Computed values

When vacancy-assisted Li migration in TaN (P-62m) (Ta-site species + V_Ta pair, chemical-potential range cut off by elemental precipitation or spontaneous vacancies, stability against other compounds not imposed) is calculated with DFT (r2SCAN) (remark: this method missed its lab check; may not be converged with the cell's size; a structure wasn't relaxed in its final electronic state; diffusion in real samples may be far faster), the activation energy of diffusion with equilibrium vacancies (Ta-rich) is 7.42 eV and the activation energy of diffusion with equilibrium vacancies (N-rich) is 4.72 eV.
When Cu migration by the vacancy mechanism in Ni2Al3 (P-3m1) (on Ni's site, paired with a vacancy of Ni, rich limits set by the pure elements or spontaneous vacancies, ignoring other compounds) is calculated with DFT (r2SCAN) (remark: this method missed its lab check; diffusion in real samples may be far faster), the activation energy of diffusion with equilibrium vacancies (Ni-rich) is 4.92 eV and the activation energy of diffusion with equilibrium vacancies (Al-rich) is 3.32 eV.
We ran optB86b-vdW on r²SCAN geometries on vacancy-assisted Hf migration in TiRu (Pm-3m) (Ti-site species + V_Ti pair, chemical-potential range cut off by elemental precipitation or spontaneous vacancies, stability against other compounds not imposed) (remark: the same calculation in r2SCAN missed its lab check; diffusion in real samples may be far faster) and found that its activation energy of diffusion with equilibrium vacancies (Ru-rich) is 4.51 eV and its activation energy of diffusion with equilibrium vacancies (Ti-rich) is 6.04 eV.
When vacancy-assisted Hf migration in MoP (P-6m2) (Mo-site species + V_Mo pair, chemical-potential range cut off by elemental precipitation or spontaneous vacancies, stability against other compounds not imposed) is calculated with optB86b-vdW on r²SCAN geometries (remark: the same calculation in r2SCAN missed its lab check; a structure wasn't relaxed in its final electronic state; a saddle isn't fully relaxed; diffusion in real samples may be far faster), the activation energy of diffusion with equilibrium vacancies (Mo-rich) is 6.19 eV and the activation energy of diffusion with equilibrium vacancies (P-rich) is 4.82 eV.
We ran PBEsol on r²SCAN geometries on vacancy-assisted Ta migration in NbSi2 (P6_222) (Nb-site species + V_Nb pair, chemical-potential range cut off by elemental precipitation or spontaneous vacancies, stability against other compounds not imposed) (remark: the same calculation in r2SCAN missed its lab check; an upper bound; diffusion in real samples may be far faster) and found that its activation energy of diffusion with equilibrium vacancies (Nb-rich) is 8.85 eV and its activation energy of diffusion with equilibrium vacancies (Si-rich) is 6.87 eV.
When vacancy-assisted Li migration in Ni2Si (Pnma) (Ni-site species + V_Ni pair, cell setting b < a < c, chemical-potential range cut off by elemental precipitation or spontaneous vacancies, stability against other compounds not imposed) is calculated with RPBE on r²SCAN geometries (remark: the same calculation in r2SCAN missed its lab check; diffusion in real samples may be far faster), the activation energy of diffusion with equilibrium vacancies (Ni-rich) is 2.24 eV and the activation energy of diffusion with equilibrium vacancies (Si-rich) is 1.47 eV.
We ran DFT (r2SCAN) on vacancy-assisted Zr migration in AlSc (Pm-3m) (Sc-site species + V_Sc pair, chemical-potential range cut off by elemental precipitation or spontaneous vacancies, stability against other compounds not imposed) (remark: this method missed its lab check; the whole cell distorts, so it may depend on the cell's size; diffusion in real samples may be far faster) and found that its activation energy of diffusion with equilibrium vacancies (Sc-rich) is 2.74 eV and its activation energy of diffusion with equilibrium vacancies (Al-rich) is 1.76 eV.
When vacancy-assisted Fe migration in MoC (P-6m2) (Mo-site species + V_Mo pair, chemical-potential range cut off by elemental precipitation or spontaneous vacancies, stability against other compounds not imposed) is calculated with RPBE on r²SCAN geometries (remark: the same calculation in r2SCAN missed its lab check; diffusion in real samples may be far faster), the activation energy of diffusion with equilibrium vacancies (Mo-rich) is 8.37 eV and the activation energy of diffusion with equilibrium vacancies (C-rich) is 8.01 eV.